Simulation summary

- Ca3AlN3 [P4/mmm], +2% uniaxial strain along [001], other dimensions held: GGA-PBEsol density of states within about 0.2 eV of the Fermi level 0.362 states/eV per atom, energy relative to the unstrained cell 2.732 meV/atom, uniaxial stress, positive in tension 2.734 GPa
- Cd2Zn4S3Se3 [P3m1], -0.5% biaxial strain in the (10-10) plane: PET-OMAD-S (machine-learned potential) lowest optical phonon at the zone centre (negative if imaginary) 27.54 cm⁻¹
- RbNaCdF6 [No. 149]: GGA-PBEsol shear modulus (Hill average) 7.24 GPa, Young's modulus (Hill average) 19.35 GPa, elastic constant C11 32.49 GPa, elastic constant C12 20.16 GPa, elastic constant C13 14.27 GPa, elastic constant C33 21.66 GPa
- Tl2HfZrS4Cl2 [No. 6]: HSE highest zone-centre vibration of the computed cell 333.4 cm⁻¹, energy of mixing from TlHfS2Cl and TlZrS2Cl in the P21/m structure 0.133 meV/atom
- Sn4SiGe3 [No. 160]: LDA formation energy 0.11 eV per atom
- Ta2Nb2CN [No. 156], +1% biaxial strain in the (11-20) plane: r²SCAN strain normal to the (11-20) plane -0.698 %
- SrCaMn4Ge4 [No. 65]: HSEsol net magnetic moment 1.67 μB per atom
- MoGeO2 [No. 12]: HSE mean Fermi velocity 7.343 10⁵ m/s, shear modulus (Hill average) 89.96 GPa, Young's modulus (Hill average) 227.1 GPa, Poisson's ratio (Hill average) 0.262, longitudinal speed of sound in a polycrystal 6.237 km/s, transverse speed of sound in a polycrystal 3.540 km/s
- Mo3Zn [No. 223]: AM05 volume 14.7 Å³ per atom
- HgTe [P3221], +2.4% shear strain between [11-20] and [0001]: PBEsol+D3(BJ) calculated smallest direct gap 0.624 eV [experimental value: unstrained HgTe (F-43m): band gap 0.0 eV (300 K)]
- K2MgC2O6 [No. 166]: LDA calculated smallest direct gap 4.013 eV
- CsRbLi2Te2 [P4mm]: GW (G0W0@HSE06) calculated band gap 3.85 eV
- Ba3Ca2Bi2O2 [No. 115]: GGA-PBEsol (remark: without LO-TO splitting) highest zone-center phonon frequency 364 cm⁻¹
- Cs2AuBr [Cmcm]: GGA-PBEsol mean electron effective mass 0.71 electron masses
- HfRuIrAl [No. 216]: LDA lowest optical phonon at the zone centre (negative if imaginary) 175.0 cm⁻¹
- LuCuOTe [P4/nmm]: SevenNet-0 (machine-learned potential) formation energy -1.87 eV per atom
- In2SSe2 [No. 44]: LDA volume 26.3 Å³ per atom
- PbZn4Se2Te3 [No. 160]: RS-DDH+SOC calculated band gap 0.87 eV
- Ti3C2Ge [P63/mmc], +0.8% biaxial strain in the (0001) plane: r²SCAN+SOC volume 12.4 Å³ per atom
- TiRh3In2 [No. 123]: optB86b-vdW density of states within about 0.2 eV of the Fermi level 0.510 states/eV per atom
- TiNb2CN2 [No. 156]: GGA-PBEsol lowest optical phonon at the zone centre (negative if imaginary) 140.6 cm⁻¹
- HIrS2 [No. 156]: r²SCAN formation energy -0.37 eV per atom
- CuSn4 [No. 68], +2% uniaxial strain along [010]: vdW-DF3-opt1 density of states within about 0.2 eV of the Fermi level 0.442 states/eV per atom
- NbTiSi [I4/mmm]: r²SCAN+rVV10 (remark: doubtful: it includes the strain energy of another functional's geometry) formation energy -0.67 eV per atom
- CdHgSn2S2 [No. 6]: WC volume 24.7 Å³ per atom
- Si2GeSn [No. 42], +1.5% uniaxial strain along [001], other dimensions held: HSE (remark: doubtful: the k-mesh, or the interpolation on it, may be too coarse) energy relative to the unstrained cell 2.364 meV/atom, uniaxial stress, positive in tension 2.097 GPa
- La2ZnAl3 [R-3m], on the lattice of Sc2ZnAl3: LDA density of states within about 0.2 eV of the Fermi level 0.386 states/eV per atom
- Y2C electride: GGA-PBEsol density of states within about 0.2 eV of the Fermi level 0.915 states/eV per atom, mean Fermi velocity 2.230 10⁵ m/s
- FeIr2Rh [No. 119]: r²SCAN density of states within about 0.2 eV of the Fermi level 0.704 states/eV per atom, mean Fermi velocity 3.998 10⁵ m/s, spin polarisation near the Fermi level 6.52 %, largest spin moment on one atom 3.260 μB
- RbIF6 [No. 166]: PET-MAD-S 1.6 (machine-learned potential) (remark: without LO-TO splitting) highest zone-center phonon frequency 576 cm⁻¹
- ZnHg3Se4 [Amm2]: vdW-DF3-opt2 highest zone-centre vibration of the computed cell 190.3 cm⁻¹, energy of mixing from HgSe and ZnSe in the P42/mnm structure 17.32 meV/atom
- Ga4B2As3Sb3 [No. 156]: optB88-vdW (remark: doubtful: it includes the strain energy of another functional's geometry) formation energy 0.18 eV per atom